- trigonal InTe$_2$ [P-3m1], biaxial ε$_∥$ = -1%, (001) plane: GGA-PBE length of lattice vector a 4.339 Å, c 5.619 Å, mass per unit volume 6.707 g/cm³, ⟨d$_{NN}$⟩ 3.012 Å, minimum first-shell distance around In 3.012 Å, longest In–X distance (X = first-shell neighbor) 3.012 Å
- orthorhombic MnCrNaO$_4$ [Pnma]: PBE+U length of lattice vector a 9.159 Å, unit cell dimension b 2.952 Å, c 10.66 Å